First-principles data

PBEsol run on Sc-In-Ga compound Sc₆InGa₅ (Immm), neutral scandium-on-gallium antisite (site 2 of 3), 24-atom cell finished: average DOS within approximately ±0.4 eV of the Fermi level = 0.762 states/eV per atom
HSE06 run on Hf₃TaN₄ (hafnium tantalum nitride) (Pmm2), neutral carbon interstitial, 32-atom cell finished: average DOS within approximately ±0.4 eV of the Fermi level = 0.224 states/eV per atom